Simulation summary

| compound | symmetry | theory | energy offset between the first and second valence bands [eV] |
|---|---|---|---|
| Nd2PrRb3S6 | C2/m | r²SCAN+rVV10 | 0.00 |
| Lu2PbSe4 | Pnma | r²SCAN+rVV10 | 0.03 |